Computed values

[r²SCAN+rVV10] (NH4)2ReI6 [#128]: electron density of states mass = 1.8 m_e, effective density of conduction states at 300 K = 5.8e+19 per cm³, distance to the next conduction band of its spin = 0.14 eV, hole mass = 3.9 m_e, hole density of states mass = 3.9 m_e, effective density of valence states at 300 K = 1.9e+20 per cm³
[r²SCAN] NaAuS [#68]: electron density of states mass = 0.69 m_e, effective density of conduction states at 300 K = 1.4e+19 per cm³, distance to the next conduction band = 0.13 eV, hole mass = 2.9 m_e, hole density of states mass = 4.6 m_e, effective density of valence states at 300 K = 2.5e+20 per cm³